Simulation summary

With r2SCAN, we obtain for hexagonal PrZnGa in P-6m2 (remark: 4f moments left out) a magnetic moment per atom of 0.00 μB per atom.